the hcp Ru(0001) / 14.3 O atoms per nm² / CsCl-type RuAl(110) junction (listed from the bottom up, matched at 15:8 surface cells, strained by up to 2%, close-packed rows parallel) was studied in LDA + Landauer transport (remark: the same calculation in r2SCAN missed its lab check on sharp joins of pure metals; an idealized interface; may not be converged; its magnetic state is unsure; a lower structure may exist), where its AR_↑ equals 4.48 fΩ m² and its spin-down areal resistance equals 4.48 fΩ m².
The gold impurity atom on the (111) facet of Ni (space group Fm-3m) (unreconstructed vicinal (332) surface, close-packed B-type steps (triangular microfacet), terrace width 11.3 Å, Au adatom in an fcc hollow site on the terrace, one per 7.3 Å of step length) was studied in PBEsol (remark: converged only to about 0.04 eV), where its ΔΦ relative to the clean surface equals -0.29 eV.
SrNi₂Ge₂ (space group I4/mmm) (r2SCAN-optimized geometry) was studied in PBEsol + Boltzmann transport with a constant mean free path (remark: the same calculation in r2SCAN missed its lab check), where its effective carrier density derived from the magnitude of the averaged Hall coefficient at 295 K equals 23.4 ×10²² cm⁻³ and its Hall-effect mobility at 295 K per nm of carrier mean free path equals 0.261 cm²/Vs.
electron ionization of gaseous Hf(SiH₃)Cl₃ with neutral loss of HfCl₃ to leave SiH₃⁺ and 2 free electrons was studied in r2SCAN-D4//ωB97X-D3(BJ) (remark: not checked against measurements), where its minimum energy thermochemically required for the reaction at 0 K equals 10.84 eV.
The reaction HfCp(NMe2)3 → C11H22HfN3* + H* (by C-H scission; HfCp(NMe2)3 = (cyclopentadienyl)tris(dimethylamido)hafnium) at a full inhibitor layer of methanethiol (bound by MeSH → CH3S* + ½ H2; 6.1 per nm²) on pristine Cu(111) (A = 1.48 nm², P = 10 Pa) was studied in transition-state theory on r2SCAN+rVV10 (remark: not checked against measurements; other bonds change too; the inhibitors move aside, over an unknown barrier; with estimated vibrations), where its log10 of the back-reaction rate constant in s⁻¹ at 250 °C equals 4.8.
D019 MgCd3 (space group P63/mmc) (r2SCAN structure) was studied in HSE06, where its vF (Fermi-surface average) equals 12.2 ×10⁵ m/s.
Within transition-state theory on r2SCAN+rVV10, the reaction Si-H* + SiCl4 → Si-Cl* + SiHCl3 on Si(110) covered by a monolayer of hydrogen (one atom bound to each uppermost Si) (A = 1.25 nm², P = 10 Pa) (remark: this method missed its lab check on sticking probabilities) is found to have an Arrhenius Ea of the reaction from the adsorbed state at 250 °C of 1.94 eV, a log10 A (s⁻¹), reaction from the adsorbed state, 250 °C of 11.9, a lg(k/s⁻¹) for the reaction starting from the adsorbed state, 250 °C of -6.8, a log10 of the back-reaction rate constant in s⁻¹ at 250 °C of -7.5 and a log10 of the probability of reaction per gas-surface collision at 250 °C of -20.6.
Within PBEsol, polar o-ZrO₂ co-doped with cation-site Y (3.12%) and anion-site F (1.56%) (0 GPa, Zr₃₁YO₆₃F quasirandom supercell, single configuration) (remark: not checked against measurements) is found to have a Hill bulk modulus, BH of 205 GPa and a GH of 102 GPa.